r²SCAN+rVV10 run on amorphous Sb24Ge14Te62 (remark: a learned potential made the glass) finished: phonon heat capacity C_v(100 K) in the harmonic approximation = 0.175 J/g·K, phonon heat capacity C_v(150 K) in the harmonic approximation = 0.192 J/g·K, phonon heat capacity C_v(200 K) in the harmonic approximation = 0.200 J/g·K, phonon heat capacity C_v(250 K) in the harmonic approximation = 0.203 J/g·K, phonon heat capacity C_v(300 K) in the harmonic approximation = 0.205 J/g·K, phonon heat capacity C_v(400 K) in the harmonic approximation = 0.208 J/g·K
r²SCAN+rVV10 run on Hf0.52Ti0.48O2 glass (remark: a learned potential made the glass) finished: phonon heat capacity C_v(500 K) in the harmonic approximation = 0.448 J/g·K, phonon heat capacity C_v(600 K) in the harmonic approximation = 0.464 J/g·K
r2SCAN run on non-crystalline Al27Zr73 (remark: a learned potential made the glass) finished: phonon heat capacity C_v(100 K) in the harmonic approximation = 0.215 J/g·K, phonon heat capacity C_v(150 K) in the harmonic approximation = 0.268 J/g·K, phonon heat capacity C_v(200 K) in the harmonic approximation = 0.294 J/g·K, phonon heat capacity C_v(250 K) in the harmonic approximation = 0.308 J/g·K, phonon heat capacity C_v(300 K) in the harmonic approximation = 0.317 J/g·K, phonon heat capacity C_v(400 K) in the harmonic approximation = 0.325 J/g·K
r²SCAN+rVV10 run on amorphous Al49Si34La17 oxynitride with 8% N (remark: a learned potential made the glass) finished: phonon heat capacity C_v(100 K) in the harmonic approximation = 0.207 J/g·K, phonon heat capacity C_v(150 K) in the harmonic approximation = 0.330 J/g·K, phonon heat capacity C_v(200 K) in the harmonic approximation = 0.434 J/g·K, phonon heat capacity C_v(250 K) in the harmonic approximation = 0.520 J/g·K, phonon heat capacity C_v(300 K) in the harmonic approximation = 0.589 J/g·K, phonon heat capacity C_v(400 K) in the harmonic approximation = 0.687 J/g·K
r²SCAN+rVV10 run on As14Sb16Se70 glass (remark: a learned potential made the glass) finished: phonon heat capacity C_v(500 K) in the harmonic approximation = 0.288 J/g·K, phonon heat capacity C_v(600 K) in the harmonic approximation = 0.289 J/g·K
r²SCAN+rVV10 run on Si–N–H glass (60 at.% Si, 19 at.% N and 21 at.% H, 2.312 g/cm3) (remark: a learned potential made the glass) finished: phonon heat capacity C_v(100 K) in the harmonic approximation = 0.267 J/g·K, phonon heat capacity C_v(150 K) in the harmonic approximation = 0.437 J/g·K, phonon heat capacity C_v(200 K) in the harmonic approximation = 0.580 J/g·K, phonon heat capacity C_v(250 K) in the harmonic approximation = 0.695 J/g·K, phonon heat capacity C_v(300 K) in the harmonic approximation = 0.785 J/g·K, phonon heat capacity C_v(400 K) in the harmonic approximation = 0.913 J/g·K
r²SCAN+rVV10 run on Si0.37B0.35Al0.28O1.685 glass (remark: a learned potential made the glass) finished: phonon heat capacity C_v(100 K) in the harmonic approximation = 0.288 J/g·K, phonon heat capacity C_v(150 K) in the harmonic approximation = 0.445 J/g·K, phonon heat capacity C_v(200 K) in the harmonic approximation = 0.580 J/g·K, phonon heat capacity C_v(250 K) in the harmonic approximation = 0.696 J/g·K, phonon heat capacity C_v(300 K) in the harmonic approximation = 0.795 J/g·K, phonon heat capacity C_v(400 K) in the harmonic approximation = 0.947 J/g·K
r²SCAN+rVV10 run on amorphous Ti45Ta38Ba17 oxide (remark: a learned potential made the glass) finished: phonon heat capacity C_v(500 K) in the harmonic approximation = 0.457 J/g·K, phonon heat capacity C_v(600 K) in the harmonic approximation = 0.473 J/g·K